We ran r2SCAN on Hf₄O₃₇SZr₁₆ (#1) and found that its bulk modulus is 189 GPa.

We ran r²SCAN+rVV10 on BiLa₃Se₃ (#161) and found that its bulk modulus is 63 GPa.

When BaIrTe₃ (#62) is calculated with r2SCAN, the bulk modulus is 42 GPa.

We ran r²SCAN+rVV10 on Ba₂SeTe (#166) and found that its bulk modulus is 36 GPa.